Calculated properties

* a-InGaZnO (In:Ga:Zn = 3:2:1), O atom (bonded to 3 In and 1 Zn at 2.03 to 2.21 Å), non-defective cell, melt-quench realization 3: r²SCAN with semicore states (remark: such values missed their lab check; a learned potential made the glass) nuclear quadrupole coupling constant C_Q of ¹⁷O -2.91 MHz
* amorphous indium-gallium oxide (1:2 In:Ga), O atom (bonded to 1 In and 2 Ga at 1.86 to 2.10 Å), non-defective cell, melt-quench realization 7: LAK on r²SCAN geometries (remark: such values missed their lab check; a learned potential made the glass) nuclear quadrupole coupling constant C_Q of ¹⁷O 4.35 MHz
* a-InGaZnO (In:Ga:Zn = 1:4:1), O atom (bonded to 3 Ga and 1 Zn; to 2 Ga and 1 Zn without the defect; 2.30 Å from the defect) at an O vacancy holding one H (charge -1; as H on metal; the missing O was bonded to 1 In and 2 Ga; nearest metals In at 1.8 Å, Ga at 1.8 Å, Ga at 2.4 Å, Ga at 3.2 Å and Ga at 3.3 Å): HSE06 on r²SCAN geometries (remark: such values missed their lab check; a learned potential made the glass; metals trap two of the electrons, and in HSE06 such forms are almost never as stable as charge +1) nuclear quadrupole coupling constant C_Q of ¹⁷O -3.20 MHz
* a-InGaZnO (In:Ga:Zn = 2:1:2), O atom (neighbours Zn at 1.86 Å (which has 4 O), Zn at 1.92 Å (4 O), In at 1.99 Å (4 O); 2.61 Å from the defect) at interstitial H (charge -1; as H on metal; nearest metals Zn at 1.7 Å, Zn at 1.8 Å, In at 3.0 Å, Ga at 3.0 Å and In at 3.2 Å): r2SCAN meta-GGA (remark: such values missed their lab check; a learned potential made the glass; usually not the lowest form at this charge) nuclear quadrupole coupling constant C_Q of ¹⁷O 5.91 MHz, EFG tensor asymmetry 0.50
* amorphous indium-gallium oxide (1:5 In:Ga), O atom (neighbours Ga at 1.83 Å (which has 4 O), Ga at 1.89 Å (4 O), Ga at 2.14 Å (5 O); 1.45 Å from the defect) at an O vacancy (charge +2; the missing O was bonded to 1 In and 2 Ga; nearest metals Ga at 1.7 Å, Ga at 2.3 Å, In at 2.5 Å, Ga at 3.0 Å and Ga at 3.2 Å): HSE06 on r²SCAN geometries (remark: such values missed their lab check; a learned potential made the glass) nuclear quadrupole coupling constant C_Q of ¹⁷O 6.04 MHz, EFG tensor asymmetry 0.77
* a-InGaZnO (In:Ga:Zn = 2:3:1), O atom (bonded to 3 In at 2.09 to 2.26 Å), non-defective cell, melt-quench realization 5: LAK on r²SCAN geometries (remark: such values missed their lab check; a learned potential made the glass) nuclear quadrupole coupling constant C_Q of ¹⁷O -2.57 MHz
* a-InGaZnO (In:Ga:Zn = 1:3:6), O atom (neighbours Ga at 1.82 Å (which has 4 O), Zn at 1.91 Å (4 O), In at 2.08 Å (4 O); 3.29 Å from the defect) at an O vacancy holding two H (charge 0; as two H on metals; the missing O was bonded to 4 Zn; nearest metals Zn at 1.8 Å, Zn at 2.1 Å, Zn at 2.4 Å, Zn at 2.8 Å and Ga at 3.4 Å): LAK on r²SCAN geometries (remark: such values missed their lab check; a learned potential made the glass) nuclear quadrupole coupling constant C_Q of ¹⁷O 4.65 MHz, EFG tensor asymmetry 0.12
* amorphous indium-gallium oxide (2:1 In:Ga), O atom (bonded to 2 In and 1 Ga; 1.87 Å from the defect) at interstitial H (charge -1; as a hydroxyl; nearest metals In at 2.5 Å, Ga at 2.6 Å, In at 2.6 Å, In at 2.7 Å and In at 3.3 Å): HSE06 on r²SCAN geometries (remark: such values missed their lab check; a learned potential made the glass; metals trap two of the electrons, and in HSE06 such forms are almost never as stable as charge +1) nuclear quadrupole coupling constant C_Q of ¹⁷O 5.41 MHz
* amorphous In-Zn oxide (In:Zn = 2:1), O atom (bonded to 3 In; 3.01 Å from the defect) at an O vacancy (charge +2; the missing O was bonded to 3 In; nearest metals In at 2.0 Å, In at 2.3 Å, Zn at 3.3 Å, In at 3.3 Å and In at 3.6 Å): LAK on r²SCAN geometries (remark: such values missed their lab check; a learned potential made the glass; the structure isn't a minimum in HSE06; includes a lasting rearrangement of the glass) nuclear quadrupole coupling constant C_Q of ¹⁷O 4.16 MHz
* amorphous indium-zinc oxide (5:1 In:Zn), O atom (bonded to 4 In; 2.75 Å from the defect) at interstitial H (charge -1; as a hydroxyl; nearest metals Zn at 2.2 Å, In at 2.3 Å, In at 2.6 Å, In at 2.8 Å and In at 3.4 Å): LAK on r²SCAN geometries (remark: such values missed their lab check; a learned potential made the glass; it may ionize in a larger cell; metals trap two of the electrons, and in HSE06 such forms are almost never as stable as charge +1) nuclear quadrupole coupling constant C_Q of ¹⁷O -2.00 MHz
* amorphous In-Ga-Zn oxide (In:Ga:Zn = 3:1:1), O atom (bonded to 3 In; 2.87 Å from the defect) at interstitial H (charge +1; as a hydroxyl; nearest metals In at 2.4 Å, Zn at 2.5 Å, Zn at 2.6 Å, In at 2.6 Å and In at 2.6 Å): r2SCAN meta-GGA (remark: such values missed their lab check; a learned potential made the glass) nuclear quadrupole coupling constant C_Q of ¹⁷O 4.92 MHz, EFG tensor asymmetry 0.75
* amorphous-phase Ga$_{2}$O$_{3}$, O atom (bonded to 3 Ga; 2.82 Å from the defect) at interstitial H (charge +1; as a hydroxyl; nearest metals Ga at 2.4 Å, Ga at 2.7 Å, Ga at 3.1 Å, Ga at 3.3 Å and Ga at 3.3 Å): r2SCAN meta-GGA (remark: such values missed their lab check; a learned potential made the glass) nuclear quadrupole coupling constant C_Q of ¹⁷O 6.26 MHz, EFG tensor asymmetry 0.55
* amorphous indium-zinc oxide (1:3 In:Zn), O atom (bonded to 4 Zn at 1.91 to 1.99 Å), non-defective cell, melt-quench realization 7: LAK on r²SCAN geometries (remark: such values missed their lab check; a learned potential made the glass) nuclear quadrupole coupling constant C_Q of ¹⁷O 2.78 MHz
* amorphous Ga-Zn oxide (Ga:Zn = 5:1), O atom (bonded to 2 Ga and 1 Zn; 2.92 Å from the defect) at interstitial H (charge -1; as H on metal; nearest metals Ga at 1.5 Å, Zn at 2.0 Å, Ga at 3.0 Å, Ga at 3.3 Å and Ga at 3.3 Å): LAK on r²SCAN geometries (remark: such values missed their lab check; a learned potential made the glass; usually not the lowest form at this charge; includes a lasting rearrangement of the glass) nuclear quadrupole coupling constant C_Q of ¹⁷O -5.40 MHz
* a-InGaZnO (In:Ga:Zn = 10:1:1), O atom (bonded to 4 In at 2.07 to 2.30 Å), non-defective cell, melt-quench realization 5: r²SCAN with semicore states (remark: such values missed their lab check; a learned potential made the glass) nuclear quadrupole coupling constant C_Q of ¹⁷O -2.64 MHz
* amorphous gallium-zinc oxide (1:5 Ga:Zn), O atom (bonded to 1 Ga and 3 Zn at 1.83 to 2.27 Å), non-defective cell, melt-quench realization 6: r²SCAN with semicore states (remark: such values missed their lab check; a learned potential made the glass) nuclear quadrupole coupling constant C_Q of ¹⁷O -3.83 MHz